Simulation summary

Q: What does r2SCAN+rVV10 give for strontium lead oxide (Sr7PbO8) (Fm-3m)?
A: The volume is 17 Å3/atom.

Task: estimate the GGA-PBEsol result for Zr4Zn6AlSn5 (Fmmm).
Answer: volume 19 Å3/atom

Task: estimate the GGA-PBEsol result for LaPdSn (Pnma).
Answer: volume 24 Å3/atom

Task: estimate the r2SCAN+D3(BJ)+SOC result for hafnium zirconium tin sulfide (HfZrSnS6) (R3).
Answer: volume 23 Å3/atom